Computed values

When the reaction SiCl(CH3)2* → SiClCH3* + CH3* on Mo(110) is calculated with harmonic transition-state theory on optB88-vdW//rev-vdW-DF2 (remark: the same calculation in rev-vdW-DF2 missed its lab check on barriers; only an estimate, as no saddle converged; a reactant or product has no intact minimum), the log10 of the backward rate constant in s⁻¹ (300 °C, per site at unit coverages) is 8.4.
When a Ga atom (bonded to 4 O and 1 H; to 4 O without the defect; 1.94 Å from the defect) at interstitial H (charge -1; as H on metal; nearest metals In at 1.8 Å, Ga at 1.9 Å, Ga at 3.2 Å, In at 3.3 Å and Ga at 3.7 Å) in amorphous indium gallium oxide with an atomic In:Ga ratio of 1:2 is calculated with r²SCAN (remark: such values missed their lab check; a learned potential made the glass; usually not the lowest form at this charge), the quadrupole coupling C_Q of ⁷¹Ga is 12.0 MHz and the field-gradient asymmetry η is 0.26.
We ran DD-RSH-CAM on Au in an interstitial position in 3C-silicon carbide (remark: a lower state may be missing; this method missed its lab check) and found that its highest stable charge is 1 e and its lowest stable charge is 0.00 e.
We ran GGA-PBEsol on charge-compensated Cd-doped tetragonal Hf$_{0.5}$Zr$_{0.5}$O$_{2}$ (P42/nmc) with Cd on 6.25% of cation sites and vacancies on 3.12% of O sites (fully relaxed Hf$_{15}$Zr$_{15}$Cd$_{2}$O$_{62}$ supercell, one special quasi-random structure) (remark: the same calculation in r2SCAN+rVV10 missed its lab check; the tetragonal cell is distorted, and is tetragonal only on average) and found that its energy relative to the polar Pca21 phase is -5.6 meV per formula unit.
We ran ωB97M-V//r²SCAN+rVV10 on the reaction [C2H3O2]* + MoO2(acac)2 → acac* + [C2H3O2]MoO2(acac) (MoO2(acac)2 = bis(acetylacetonato)dioxomolybdenum) at a full inhibitor layer of acetic acid (bound by AcOH + NH2* → C2H3O2* + NH3; 4.3 per nm²) on amorphous Si$_{3}$N$_{4}$ film surface with NH$_{2}$ and NH site densities of 4.3 and 4.3 nm⁻², respectively (surface cell area 1.16 nm²) (remark: not checked against measurements; a higher saddle may lie on the way; from a constrained structure, not a true saddle; its edge-sharing tetrahedra may be unusually reactive; one patch of a glass that a learned potential made; the slab has a lower form) and found that its transition-state energy (relative to the separated reactants) is 1.92 eV and its activation barrier (from the adsorbed state) is 3.03 eV.
We ran rev-vdW-DF2//r²SCAN+rVV10 on the etch step (*Si)(*SiH)2SiH + HF(g) → (*Si)(*SiH)2SiF + H2(g) (HF replacing H) on Si(110) with a monolayer of H (one on each outermost Si atom) (cell area 1.25 nm²) (remark: r2SCAN+rVV10 missed its lab check on barriers) and found that its activation barrier (from the adsorbed state) is 1.27 eV, its transition-state energy (relative to the separated reactants) is 1.15 eV and its reverse barrier (from the adsorbed products) is 2.17 eV.
We ran r²SCAN on Zn-site Cr in indium gallium zinc oxide (R3m, rhombohedral) (ordered approximant, q = +2 defect with 2 unpaired e⁻) and found that its on-site force constant of Cr (softest direction) is 20.1 eV/Å², its on-site force constant of Cr (intermediate direction) is 34.3 eV/Å² and its on-site force constant of Cr (stiffest direction) is 34.3 eV/Å².
When an O vacancy with added 2 H near the interface of amorphous Al2O3 on amorphous InGaZn4O7 (0.2 Å into the amorphous Al2O3 from interface 1) is calculated with HISS (remark: one site in one model; the passivant doesn't stay bonded at the defect; a nearby site is lower; a lower state of another sort isn't counted; its depth differs with its charge; the same calculation in HSE06 missed its lab check), the transition level above valence band of amorphous InGaZn4O7 (+4/+2) is 1.83 eV.